{"compound": "Ag2Pd3", "space_group": "P4/mmm", "method": "LDA (VWN)", "density of states within about 0.2 eV of the Fermi level [states/eV per atom]": 0.859}
{"compound": "CoGa5U", "space_group": "P4/mmm", "system": "under biaxial strain of +1% in the (001) plane", "method": "r2SCAN+rVV10+SOC", "density of states within about 0.2 eV of the Fermi level [states/eV per atom]": 0.641, "energy relative to the unstrained cell [meV/atom]": 2.347, "mean in-plane stress, positive in tension [GPa]": 2.205}